## clean Mo(110), ordered monolayer of the thiol C6H5F9S (R-SH → RS* + ½ H2, R = 1H,1H,2H,2H-perfluorohexyl), coverage 2.86 molecules nm⁻², 1 per surface cell
optB88-vdW on rev-vdW-DF2 geometries results
remark: not checked against measurements
reaction energy per molecule (from the uncoated surface and the gas, negative if favourable): -3.11 eV

## (001) face of bare monoclinic WO3, ordered monolayer of the alcohol C12H26O (R-OH → RO* + H*, R = dodecyl, H* on a surface anion), coverage 1.84 molecules nm⁻², 1 per surface cell
r2SCAN+rVV10 on rev-vdW-DF2 geometries results
remark: not checked against measurements; protons moved, so the layer isn't quite the equation's product
reaction energy per molecule (from the uncoated surface and the gas, negative if favourable): -2.10 eV